First-principles data

- single interstitial Zn atom in a-TiO2, charge state +2, averaged over cells: DFT-r2SCAN (remark: a learned potential made the glass) q_Bader(Zn) at the starting point of migration 1.40 e, M_tot (initial state of migration) 0 μB, nearest-neighbour distance of Zn in the initial state of migration 1.98 Å, strain energy of the amorphous host at the initial state of the hop 1.64 eV
- gaseous MoF3(NH2)⁻, quartet, anion of: amidotrifluoromolybdenum: PBE0-D3(BJ)//ωB97X-D3(BJ) (remark: the doublet is spin-contaminated, so the true gap may differ much) ΔEel(quartet → doublet) 0.34 eV
- monoclinic zirconium(IV) oxide, indium incorporated on the zirconium sublattice, spin-polarized, total moment 1 μB at charge state 0 and 0 μB at charge state -1: HISS (remark: the same atoms are lower as another defect; the host itself traps this carrier about as well; this method missed its lab check) (0/-) acceptor level above the valence band 1.10 eV, (0/-) acceptor level below the conduction band 5.03 eV
- aqueous cleavage of the Si-Ge bond of Si(OSiH3)3-GeH3 (a cluster model of SiGe under its native oxide) by F⁻, 3 additional explicit H₂O, etchant at 1 mol L⁻¹, associative reaction path: LC-ωPBE-D3(BJ)/SMD//B3LYP-D4 (remark: this method missed its lab check) reactant-complex free energy at 25 °C, referenced to the free reactants 44.9 kJ/mol, ΔG of the first intermediate (adduct) vs. separated reactants at 25 °C 34.8 kJ/mol, Gibbs free energy of TS2 (Si–Ge bond cleavage) relative to the separated reactants at 25 °C 67.0 kJ/mol, ΔG(separated reactants → Int2) at 25 °C, with the bond cleaved and a new substituent on the central atom 45.7 kJ/mol, free energy of the Si–O bond-forming transition state TS3 relative to the isolated reactants at 25 °C 69.8 kJ/mol, INT3 free energy at 25 °C referenced to infinitely separated reactants (after bond scission, with a new group on the reaction center) 64.3 kJ/mol
- gas-phase dissociation Bi(OMe)2⁻ → Bi(OMe)⁻ + OCH3: ωB97M-V//ωB97X-D3(BJ) (remark: not checked against measurements) fragmentation energy at 0 K 2.40 eV
- Ge-doped Si (Fd-3m, 9.2×10²⁰ cm⁻³, 1.85 at.% substitutional Ge), neutral dopants in a periodic supercell, undoped r2SCAN lattice parameters, without SOC: HSE06 on r²SCAN geometries (remark: not checked against measurements) dopant-induced VB edge shift (host-core reference) 0.013 eV, spectral weight retained by the valence band edge 100 %, percentage contribution of germanium to the valence band maximum (VBM) 3.2 %, CBM shift upon doping, with host-core alignment 0.005 eV, fraction of spectral weight preserved at the conduction band edge 100 %, CBM weight on Ge 2.1 %
- gaseous RuI(CO)2, name: dicarbonyliodoruthenium: r²SCAN-D4//ωB97X-D3(BJ) (remark: not checked against measurements; probably a little low, as the bonds to iodine come out too short) vertical electron affinity (VEA) 2.48 eV, VDE of the anion 2.83 eV
- Si(111), with one H on each top Si atom, etch step (*Si)SiHCl2 + HCl(g) → *SiH + SiHCl3(g) (HCl breaking the last Si-Si back bond), 1.15 nm² cell: transition-state theory on HSE06-D3(BJ)//r²SCAN+rVV10 (remark: r2SCAN+rVV10 missed its lab check on barriers) log10 reaction rate (s⁻¹ per free site, from gas, 1 Torr, 25 °C) -21.1, log10 reaction rate (s⁻¹ per free site, from gas, 1 Torr, 250 °C) -11.0, log10 reaction rate (s⁻¹ per free site, from gas, 1 Torr, 600 °C) -5.4, log10 of the forward rate constant (s⁻¹) at 25 °C, starting from the adsorbed reactant -15.8, log10 of the forward rate constant (s⁻¹) at 250 °C, starting from the adsorbed reactant -4.2
- monoclinic hafnium(IV) oxide in P21/c, interstitial rhodium, spin-polarized, total moment 1 μB at charge state 0 and 0 μB at charge state -1: DFT-HSE06 (remark: one charge is never the lowest (negative U)) total mass-weighted distortion ΔQ (0/-1) 8.68 amu^½ Å, maximum atomic displacement between charge states 0 and -1 0.74 Å
- monoclinic hafnium zirconate in Pc, Ga_i diffusion, an ordered alloy, path: the lowest for long-range travel along one line, charge +1: DFT-r2SCAN (remark: a rival form or path lies close; not checked against measurements) lowest principal component of the activation elastic dipole tensor, transition state minus the orientation average of the ground state (positive if the crystal expands) 4.1 eV, intermediate principal component of the activation elastic dipole, saddle point minus orientation-averaged ground state (positive if it expands the crystal) 15.7 eV, largest eigenvalue of ΔPij = Pij(saddle) − ⟨Pij(ground state)⟩ averaged over orientations (positive for lattice expansion) 18.6 eV
- amorphous 4:2:3 indium-gallium-zinc oxide, O atom (bonded to 1 In and 3 Zn at 1.91 to 2.13 Å), melt-quench model no. 1, without defects: r²SCAN with semicore states (remark: such values missed their lab check; a learned potential made the glass) nuclear quadrupole coupling constant C_Q of ¹⁷O -2.34 MHz
- N2O on Ir(111): optB88-vdW//rev-vdW-DF2 (remark: the same calculation in rev-vdW-DF2 missed its lab check on binding energies) harmonic Gibbs free energy of adsorption at 10 Pa and 200 °C 0.57 eV, harmonic Gibbs free energy of adsorption at 10 Pa and 300 °C 0.81 eV, harmonic Gibbs free energy of adsorption at 10 Pa and 400 °C 1.05 eV
- gas-phase abstraction Ni(acac)2 + OH → Ni(CH3C(O)CHC(CH2)O)(acac) + H2O, acac: acetylacetonate: ωB97M-V//ωB97X-D3(BJ) Eckart transmission coefficient for the highest-energy transition state at 100 °C 1, Eckart transmission coefficient for the highest-energy transition state at 200 °C 1, Eckart transmission coefficient for the highest-energy transition state at 300 °C 1, Eckart transmission coefficient for the highest-energy transition state at 400 °C 1
- amorphous InGaZnO4 of low density (5.53 g/cm³), O atom (bonded to 2 In and 1 Ga at 1.88 to 2.16 Å), defect-free, quenched sample 3: r²SCAN with semicore states (remark: such values missed their lab check; a learned potential made the glass) nuclear quadrupole coupling constant C_Q of ¹⁷O 4.79 MHz
- bare TiN(100), reaction MoO2Cl2 → MoO2Cl* + Cl* at a full inhibitor layer of aniline (bound by aniline → C6H6N* + ½ H2; 4.5 per nm²), less one molecule per cell,, 1.78 nm² cell: r²SCAN+rVV10 net Bader charge of the reacting Ti atom at the TS 1.82 e, net Bader charge of the reacting Mo atom at the TS 1.98 e, net Bader charge of the reacting Cl atom at the TS -0.65 e
- an extra H atom in amorphous MoN, in one cell, at the most stable site, with nearby atoms N 1.03, Mo 2.48, N 2.61 Å away, without zero-point energy: RPBE on rescaled r²SCAN geometries (remark: not checked against measurements; a learned potential made the glass) energy of solution per solute atom at the most favorable site with respect to gas-phase H2 -0.14 eV